DFT results

## CsBiSSe (R3m), (0001)-plane biaxial strain: +0.8%
r²SCAN results
orientationally averaged effective hole mass (harmonic average): 0.852 mₑ
strain energy per atom: 0.844 meV atom⁻¹
mean in-plane normal stress in the tension-positive convention: 0.514 GPa

## Ca₄PdSe₆ (R3̄c)
PBEsol results
theoretical band gap: 0.2 eV